DFT results

compound; symmetry; system; theory; remark; result
Ti₂Nb₅Mo; I4/mmm; substitutional Ta impurity at the Nb site (TaNb) (8-fold site), x_Ta = 20%; r2SCAN+SOC; -; density of states within about 0.4 eV of the Fermi level 1.413 states/eV per atom
CaRuGa₂ (112̄0) surface; R3̄m; 6.3 Å thick film; hybrid DFT (HSE06); -; theoretical band gap 0.0 eV
Re₂SSe₃; P1̄; 2D form, thickness 1 layer; HISS; -; theoretical band gap 2.1 eV
Mg₁₅Mn; P6̄m2; substitutional Zn impurity at the Mg site (ZnMg) (site 2 of 5), substituted fraction x = 1/30; DFT (PBEsol); -; "density of states within about 0.4 eV of the Fermi level 0.472 states/eV per atom; spin polarisation near the Fermi level -19.28 %; net spin moment of the cell 7.247 μB; largest spin moment on one atom 3.855 μB"
BaScTe₃ (110) surface; C2/m; 11.0 Å thick film; hybrid DFT (HSE06); -; theoretical band gap 1.8 eV
Mg₆GaO₈; Fm3̄m; -; DFT (r2SCAN); -; density of states within about 0.4 eV of the Fermi level 0.530 states/eV per atom
Cs₂ThH₂S₄ (110) surface; P1̄; 9.8 Å thick film; DFT (PBEsol); -; surface energy 0.3 J/m²
LaYCu₄Si₄; Cmmm; -; MACE-MPA-0 (machine-learned potential); -; "shear modulus (Hill average) 65.72 GPa; Young's modulus (Hill average) 163.6 GPa; highest zone-centre vibration of the computed cell 404.7 cm⁻¹; energy of mixing from YCu2Si2 and LaCu2Si2 in the I4/mmm structure 10.58 meV/atom; Poisson's ratio (Hill average) 0.245; longitudinal speed of sound in a polycrystal 5.723 km/s"
Sr₂InAs₂; Cc; neutral antisite As on the In sublattice (AsIn), 30-atom supercell, referenced to the pure elements; DFT (PBEsol); -; formation energy 0.2 eV
Sr₆Zn₅Al (010) surface; Cmmm; 16.2 Å thick film; DFT (PBEsol); -; surface energy 0.6 J/m²
Ti4TaRu3Cu2; R3m; (11-20) surface, 8.7 Å film; optPBE-vdW; -; theoretical band gap 0.0 eV
Ti₄GeSi; P4/mcc; -; DFT (PBEsol); -; "density of states within about 0.4 eV of the Fermi level 0.651 states/eV per atom; shear modulus (Hill average) 102.2 GPa; Young's modulus (Hill average) 248.0 GPa; elastic constant C11 246.0 GPa; elastic constant C12 98.23 GPa; elastic constant C13 77.40 GPa"
NiAg₅Cu₆Sn₄; Pm; neutral Ag vacancy defect (VAg) (site 4 of 5), 32 atoms per supercell; DFT (r2SCAN); -; density of states within about 0.4 eV of the Fermi level 0.319 states/eV per atom
CrRh₅ (010) surface; Cmmm; 22.4 Å thick film; r2SCAN+rVV10; -; work function 5.0 eV
Ba₂LaRuO₆; R3̄; substitutional Se impurity at the Ru site (SeRu), substituted fraction x = 1/4; DFT (r2SCAN); not the ground state; substitution energy 2.1 eV
Ga₆Al₄P₈SbAs; Pm; -; DFT (PBEsol); -; "density 3.792 g/cm³; mean distance to the nearest neighbour 2.374 Å; lattice constant a 6.777 Å; lattice constant b 3.927 Å; lattice constant c 16.13 Å; β of the conventional cell 97.95 °"
Pt4CuSn; C2/m; (100) surface, 6.6 Å film; BEEF-vdW; -; work function 5.3 eV
GaSBr; Pmn2₁; 2D form, 2-layer; HISS+SOC; -; theoretical band gap 4.0 eV
MgTi₂O₄; Fd3̄m; substitutional Mn impurity at the Ti site (MnTi), x_Mn = 6.25%; DFT (r2SCAN); doubtful; "lattice constant a 8.497 Å; mean distance from the doped site to its 6 nearest neighbours 2.147 Å; change in volume per atom 0.518 %"
Cs4FeO3; P-1; Al substituting for Fe, 1 in 4; DFT (PBEsol); doubtful: the moment doesn't fit the electron count, so bands are partly filled on this k-mesh; "theoretical widest gap near the Fermi level 0.239 eV; theoretical gap between filled and empty levels 0.000 eV"
K₂Na₂HgAs₂ (112̄0) surface; R3̄m; 10.6 Å thick film; HSE03; -; ionization potential 3.4 eV
SrZnSn₂ (010) surface; P2₁/m; 9.0 Å thick film; PET-MAD-S 1.6 (machine-learned potential); -; surface energy 0.6 J/m²
BaCoO₂; P3₁21; -; vdW-DF-C09; -; largest spin moment on one atom 2.397 μB
Ca₂RhPt₃; R3̄m; -; DFT (r2SCAN); -; "lattice constant a 5.387 Å; lattice constant c 13.13 Å"
LaPtGa₂Al (100) surface; Imm2; 4.3 Å thick film; DFT (r2SCAN); -; "mean distance to the nearest neighbour 2.597 Å; distance between the film's outermost nuclei 2.735 Å; shortest distance between two atoms 2.450 Å"
YbNi4B; P6/mmm; Pd substituting for Ni (6-fold site), 1 in 24; SOGGA; doubtful: it includes the strain energy of another functional's geometry; substitution energy -0.4 eV
MgSnAt₄; -; 2D form; rMS-RPBEl; -; ionization potential 5.2 eV
MnIr₅ (010) surface; Cmmm; 17.0 Å thick film; hybrid DFT (HSE06); -; net magnetic moment 0.4 μB per atom
CrAl; Imma; -; hybrid DFT (HSE06); -; density of states within about 0.4 eV of the Fermi level 0.645 states/eV per atom
In₂Au₂Sn; P3̄m1; substitutional Cu impurity at the Au site (CuAu), substituted fraction x = 1/12; DFT (PBEsol); -; substitution energy 0.7 eV
wurtz-stannite Cu₂CdSiS₄; -; substitutional Pd impurity at the Cd site (PdCd), substituted fraction x = 1/4; DFT (r2SCAN); -; substitution energy 1.8 eV
TiMnCoGe; F4̄3m; -; SevenNet-0 (machine-learned potential); -; formation energy -0.4 eV per atom